formula	symmetry	system	theory	remark	result
cesium ytterbium chloride Cs2YbCl4	I4/mmm, no. 139	-	SevenNet-0 (machine-learned potential)	-	lowest optical phonon frequency at Γ (imaginary shown as negative) 29.91 cm^-1
Al1 Bi1 Ga1 In2 P3	Cm, no. 8	-	DFT (r2SCAN)	-	average of the 4 shortest interatomic distances from the Bi site 2.710 angstrom
Ge1 Ir1 Si1	Pmn21, no. 31	-	LDA (VWN)	-	DOS within ~0.4 eV of EF 0.384 states/eV per atom
Mg3 Pb3 Se5 Te1	P3m1, no. 156	-	DFT (r2SCAN)	without LO-TO splitting	ω_max(Γ) 292 cm^-1
CdZn3Se2Te2	Cm	+3.6% biaxial strain in the (001) plane	DFT (r2SCAN)	without LO-TO splitting	ω_max(Γ) 194 cm^-1
FeRh2In intermetallic	Fm-3m, no. 225	-	DFT (r2SCAN)	-	magnetic moment 1.12 μB per atom
rubidium sodium lithium sulfide RbNaLi2S2	P4mm, no. 99	-	PET-OMat-S (machine-learned potential)	-	C44 7.32 GPa; VRH Poisson's ratio 0.269; aggregate compressional wave velocity VP 4.192 km/s; isotropic aggregate VS 2.359 km/s; θD^el 277.4 K
V5Mo2 intermetallic	I4/mmm, no. 139	-	DFT-PBEsol	-	V/N 13.6 Å3/atom
lithium gold chloride Li2AuCl	Fm-3m, no. 225	-	DFT (LDA)	-	theoretical band gap Eg 0.54 eV
MgHg2Zn3Te6	P3m1	-3.6% uniaxial strain along [0001], other dimensions held	hybrid DFT (HSE06)	-	average nearest-neighbor distance 2.678 angstrom; shortest Hg nearest-neighbour distance 2.769 angstrom; longest center-to-vertex distance in the Hg coordination polyhedron 2.777 angstrom
SrCaCd2Sn2 intermetallic	P3m1, no. 156	-	DFT-PBEsol	-	formation energy per atom -0.58 eV per atom
Zn4LaCd intermetallic	P4/mmm, no. 123	-	PET-OMAD-S (machine-learned potential)	without LO-TO splitting	ω_max(Γ) 153 cm^-1
yttrium osmium hydride YOsH6	R-3m, no. 166	-	DFT (r2SCAN)	-	V/N 8.5 Å3/atom
TaZnBi intermetallic	I4/mmm, no. 139	-	PET-OMat-S (machine-learned potential)	-	Voigt–Reuss–Hill shear modulus 34.23 GPa; Young's modulus E in the Hill approximation 89.19 GPa; C11 124.3 GPa; C12 86.74 GPa; C13 47.09 GPa; C33 92.91 GPa
Ag1 O1 Rb5 S1 Te1	P4mm, no. 99	-	SevenNet-l3i5 (machine-learned potential)	without LO-TO splitting	ω_max(Γ) 509 cm^-1
Au1 Br1 O2 Sr2	R-3m, no. 166	-	DFT-PBEsol	doubtful	directionally averaged hole effective mass (harmonic mean) 5.763 m0